Formula; Case; Method; Remark; Calculated mean energy of the second-lowest majority-spin Mo d level in the gap (above the valence band edge) [eV]; Calculated bottom of the second-lowest majority-spin Mo d level in the gap (above the valence band edge) [eV]; Calculated top of the second-lowest majority-spin Mo d level in the gap (above the valence band edge) [eV]; Filling of the second-lowest majority-spin Mo d level in the gap [%]; Share on Mo of the second-lowest majority-spin Mo d level in the gap [%]
C2/m β-Ga2O3 with 4.17% Mo-for-Ga substitution (1.6×10²¹ dopants per cm³); neutral dopant in a periodic supercell, site coordinated by 6 O, undoped r2SCAN lattice parameters, without SOC; HSE06 on r2SCAN geometries; not checked against measurements; 2.71; 2.67; 2.75; 100; 78